First-principles data

| Formula | System | Method | Remark | Mean distance from B to 3 N neighbours (for the defect's B) [Å] |
|---|---|---|---|---|
| gallium mononitride | boron-for-gallium substitution adjacent to an indium-for-gallium substitution, q = 0, point group C1 | RPBE at r²SCAN's lattice | the defect has a further local mode, which wasn't calculated | 1.638 |